DFT results

B3LYP-D4/C-PCM gives the first transition state of Si-O bond breaking in the wet etching of SiO2 by aqueous HF2⁻ (cluster model Si(OSiH3)2(OCH3)-OSiH3) (3 further explicit waters, etchant at 1 mol/L, associative path; at this point: Si-F forms) a Si-O distance (bond to the leaving group) of 1.629 Å, a magnitude of the imaginary frequency of 125 cm-1, a Si-F distance (forming bond) of 2.226 Å and an angle between the forming bond and the bond to the leaving group of 80 degrees.

B3LYP-D4/C-PCM predicts that the intermediate in the aqueous cleavage of the Si-O bond of Si(CH3)2(OH)-OH (a cluster model of a low-k organosilicate) by HF (3 further explicit waters, etchant at 1 mol/L, associative path; at this point: adduct) has a Si-O distance (bond to the leaving group) of 1.734 Å, a Si-F distance (new bond) of 1.787 Å and an angle between the new bond and the bond to the leaving group of 85 degrees.

B3LYP-D4/C-PCM gives the third intermediate in the aqueous cleavage of the Si-O bond of Si(OH)3-OSi(OH)3 (a cluster model of SiO2) by HF with H3O⁺ (3 further explicit waters, etchant at 1 mol/L, its parts already together, associative path; at this point: adduct) a Si-O distance (bond to the leaving group) of 2.017 Å, a Si-F distance (new bond) of 1.665 Å and an angle between the new bond and the bond to the leaving group of 178 degrees.

B3LYP-D4/C-PCM predicts that the third transition state in the aqueous cleavage of the Si-O bond of Si(OPO(OH)2)(OSiH3)2-OSiH3 (a cluster model of SiO2) by water (3 further explicit waters, in pure water, associative path; at this point: H transfer) has a Si-O distance (bond to the leaving group) of 1.834 Å and a magnitude of the imaginary frequency of 544 cm-1.

B3LYP-D4/C-PCM predicts that the second intermediate in the aqueous cleavage of the Si-O bond of Si(OH)2-O in the ring Si(OH)2O(SiH2O)2 (a cluster model of strained SiO2) by water (3 further explicit waters, in pure water, associative path; at this point: adduct) has a Si-O distance (bond to the leaving group) of 1.681 Å.

B3LYP-D4/C-PCM predicts that the first intermediate in the aqueous cleavage of the Si-O bond of Si(OSiH3)3-OH (a cluster model of SiO2) by water (3 further explicit waters, in pure water, associative path; at this point: adduct) has a Si-O distance (bond to the leaving group) of 1.675 Å.

B3LYP-D4/C-PCM gives TS2 (Si–O bond cleavage, SiO2 model cluster SiF3-OSi(OH)2F, aqueous F⁻ etchant) (3 further explicit waters, etchant at 1 mol/L, associative path; at this point: Si-O forms) a Si-O distance (bond to the leaving group) of 1.670 Å, a magnitude of the imaginary frequency of 87 cm-1, a Si-O distance (forming bond) of 2.905 Å and an angle between the forming bond and the bond to the leaving group of 76 degrees.

B3LYP-D4/C-PCM predicts that the second intermediate in the aqueous cleavage of the Si-O bond of Si(OSiH3)F2-OSiH3 (a cluster model of SiO2) by water (helped by H2SO4) (3 further explicit waters, etchant at 1 mol/L, its parts already together, associative path; at this point: adduct) has a Si-O distance (bond to the leaving group) of 1.896 Å.